Simulation summary

With DD-RSH-CAM, we obtain for S on N's site in wurtzite GaN in P63mc a nearest-neighbor S-Ga distance (charge state +1) of 2.25 Å and a distance of the S atom from the lattice site, charge +1 of 0.05 Å.